Simulation summary

HSE06+SOC predicts that p-type transport in Ge₂O₇SrTi in C2, No. 5 has a Seebeck coefficient at 300 K (doping 1e+18 per cm³) of 653 μV/K, a Seebeck coefficient at 300 K (doping 1e+19 per cm³) of 456 μV/K, a Seebeck coefficient at 300 K (doping 1e+20 per cm³) of 263 μV/K and a Seebeck coefficient at 300 K (doping 1e+21 per cm³) of 114 μV/K.
r2SCAN+SOC predicts that holes in Cd2As3I in C2/c (remark: The undoped crystal's own electrons and holes change the coefficient by 10 μV/K or more up to 10¹⁸ per cm³ at 900 K, and the second set's often at heavier doping and lower temperature too. Those values hang on the gap, and on giving electrons and holes the same relaxation time. r2SCAN usually makes a gap too narrow. HSE06 gives these bands a gap of 1.44 eV) has a Seebeck coefficient at 300 K (doping 1e+18 per cm³) of 504 μV/K, a Seebeck coefficient at 300 K (doping 1e+19 per cm³) of 310 μV/K, a Seebeck coefficient at 300 K (doping 1e+20 per cm³) of 148 μV/K and a Seebeck coefficient at 300 K (doping 1e+21 per cm³) of 79 μV/K.
r2SCAN+SOC gives free carriers (electrons) in Ag₂O₃ in Fdd2, No. 43 (remark: The undoped crystal's own electrons and holes change the coefficient by 10 μV/K or more up to 10¹⁸ per cm³ at 600 K and up to 10¹⁹ at 900 K, and the second set's often at heavier doping and lower temperature too. Those values hang on the gap, and on giving electrons and holes the same relaxation time. r2SCAN usually makes a gap too narrow. HSE06 gives these bands a gap of 1.71 eV) a Seebeck coefficient at 300 K (doping 1e+18 per cm³) of -591 μV/K, a Seebeck coefficient at 300 K (doping 1e+19 per cm³) of -394 μV/K, a Seebeck coefficient at 300 K (doping 1e+20 per cm³) of -206 μV/K and a Seebeck coefficient at 300 K (doping 1e+21 per cm³) of -59 μV/K.
r2SCAN+SOC gives p-type transport in laurionite-type HIOSr a Seebeck coefficient at 300 K (doping 1e+18 per cm³) of 652 μV/K, a Seebeck coefficient at 300 K (doping 1e+19 per cm³) of 456 μV/K, a Seebeck coefficient at 300 K (doping 1e+20 per cm³) of 268 μV/K and a Seebeck coefficient at 300 K (doping 1e+21 per cm³) of 90 μV/K.
r2SCAN+SOC predicts that p-type transport in AuInO₂ in R3̄m, No. 166 (remark: The undoped crystal's own electrons and holes change the coefficient by 10 μV/K or more up to 10¹⁸ per cm³ at 300 K, up to 10²⁰ at 600 K and up to 10²⁰ at 900 K, and the second set's often at heavier doping and lower temperature too. Those values hang on the gap, and on giving electrons and holes the same relaxation time. r2SCAN usually makes a gap too narrow. HSE06 gives these bands a gap of 0.95 eV) has a Seebeck coefficient at 300 K (doping 1e+18 per cm³) of 331 μV/K, a Seebeck coefficient at 300 K (doping 1e+19 per cm³) of 441 μV/K, a Seebeck coefficient at 300 K (doping 1e+20 per cm³) of 258 μV/K and a Seebeck coefficient at 300 K (doping 1e+21 per cm³) of 113 μV/K.
r2SCAN+SOC predicts that free carriers (electrons) in KNO₂ in Cm, No. 8 (remark: The electrons are so heavy that they may hop rather than move in bands, which the calculation assumes) has a Seebeck coefficient at 300 K (doping 1e+18 per cm³) of -803 μV/K, a Seebeck coefficient at 300 K (doping 1e+19 per cm³) of -605 μV/K, a Seebeck coefficient at 300 K (doping 1e+20 per cm³) of -406 μV/K and a Seebeck coefficient at 300 K (doping 1e+21 per cm³) of -210 μV/K.
HSE06+SOC gives free carriers (electrons) in Sb₄SiTe₇ in P3̄m1, No. 164 a Seebeck coefficient at 300 K (doping 1e+18 per cm³) of -216 μV/K, a Seebeck coefficient at 300 K (doping 1e+19 per cm³) of -128 μV/K and a Seebeck coefficient at 300 K (doping 1e+20 per cm³) of -57 μV/K.
HSE06+SOC gives p-type transport in chalcopyrite As₂MgSi a Seebeck coefficient at 300 K (doping 1e+18 per cm³) of 370 μV/K, a Seebeck coefficient at 300 K (doping 1e+19 per cm³) of 196 μV/K, a Seebeck coefficient at 300 K (doping 1e+20 per cm³) of 109 μV/K and a Seebeck coefficient at 300 K (doping 1e+21 per cm³) of 60 μV/K.